Computed values

rhombohedral Sc3N2 (scandium nitride) (space group R-3m, No. 166), (01-15)-oriented surface | r2SCAN meta-GGA | surface energy: 1.32 J/m²
monoclinic ordered GaTe0.25Se0.75 (space group Cm, No. 8) | r²SCAN+rVV10 | magnetic moment: 0.00 μB per atom
cubic ordered InSb0.25As0.75 (space group P-43m, No. 215), Cu interstitial | a hydrogen-like model (on r²SCAN+rVV10's band mass) (remark: a hydrogen-like estimate) | defect's donor level, below the conduction-band bottom: 0.00 eV | defect's deepest level, from the nearer band edge: 0.00 eV
GaN (gallium nitride), Au interstitial | r²SCAN, against HSE06's band edges | defect's donor level, below the conduction-band bottom: 0.52 eV | defect's deepest level, from the nearer band edge: 0.52 eV
trigonal InS3Si (space group P-31m, No. 162) | G0W0 with spin-orbit coupling | calculated band gap: 2.57 eV
Ruddlesden-Popper Fe2O6Sr3 | r²SCAN+U | shear modulus: 60 GPa | Young's modulus: 155 GPa
CaEu4O5 (space group I4/m) | r2SCAN meta-GGA | density: 7.71 g/cm³ | energy above competing phases: 24 meV/atom | cohesive energy: 5.55 eV/atom | states at Fermi level: 0.40 per eV per atom
rhombohedral ScTiN2 (scandium titanium nitride) (space group R-3m, No. 166) | r²SCAN+rVV10 | density: 4.90 g/cm³ | energy above competing phases: -2 meV/atom | cohesive energy: 6.83 eV/atom | states at Fermi level: 0.32 per eV per atom
delafossite AlCuO2 (space group R-3m, No. 166), Co interstitial | the study of a defect (r²SCAN, against HSE06's band edges) | defect's formation energy in mid-gap, under the growth that favours it: 5.23 eV | interstitial's formation energy in mid-gap, from its element: 4.31 eV
orthorhombic ScTa2C3 (scandium tantalum carbide) (space group Immm, No. 71), (010)-oriented surface | r2SCAN meta-GGA (remark: on (010), next to C and Ta) | barrier to splitting adsorbed H2 in r2SCAN: 0.73 eV | barrier to splitting gaseous H2 in r2SCAN: 0.56 eV | energy of H2's fragments side by side in r2SCAN: 0.32 eV | transition-state energy for splitting H2 in r2SCAN: 0.56 eV
YPd5Sn (space group P4/mmm) | r2SCAN meta-GGA | magnetic moment: 0.00 μB per atom
monoclinic CsDyW2O8 (cesium dysprosium tungsten oxide) (space group C2/c, No. 15) | r²SCAN+rVV10 | density: 8.10 g/cm³ | energy above competing phases: -20 meV/atom
paralstonite BaC2CaO6 | HSE06 hybrid DFT | magnetic moment: 0.00 μB per atom
orthorhombic Pd3Se (palladium selenide) (space group Cmcm, No. 63), (112)-oriented surface | the study of adsorption in HSE06+D4 (starting from r²SCAN's structures) | adsorption energy of C by HSE06+D4: 2.74 eV | adsorption energy of CH3 by HSE06+D4: 0.89 eV | adsorption energy of C less that of CH3 by HSE06+D4: 1.85 eV
NdVGe3 (space group P63/mmc) | r2SCAN meta-GGA (remark: 4f moments left out) | largest atomic moment: 1.53 μB | magnetisation: 0.00 T | size of the spin polarisation at Fermi level: 0.00 % | lead of parallel spins over the best other order: -136 meV per magnetic atom
monoclinic Ba8Nb7ReO28 (barium niobium rhenium oxide) (space group Cm, No. 8) | r2SCAN meta-GGA | bulk modulus: 57 GPa